Crystal & Space group & Theory & CBM effective mass [m_0] \\
\hline
CaZnO$_2$ & #115 & DFT-PBEsol & 0.26 \\